sixfold-coordinated site on ScF$_{3}$(100), top Sc atom (originally bonded to 6 F) carrying 3 OCH3 (the surface has 3 F fewer), surface area of 1.62 nm² per cell by r2SCAN+rVV10 => Sc Bader charge 2.21 e, combined Bader charge of the ligands -2.00 e, outward relaxation of the Sc atom -0.30 angstrom, minimum bond length of the Sc atom to the surface 2.04 angstrom, number of unbroken bonds between the Sc atom and the surface 3
bare GaN(11$\bar{2}$0) surface, neutral Sc atom on Ga's site, A = 1.14 nm² per surface cell by r2SCAN+rVV10 => QTAIM charge of the Sc atom in the top atomic layer 1.88 e, net Bader charge on the Sc atom in the second atomic layer 1.90 e, Bader charge of Sc in the third atomic layer 1.90 e, atoms-in-molecules charge of Sc, fourth atomic layer 1.90 e, atoms-in-molecules charge of Sc, fifth atomic layer 1.90 e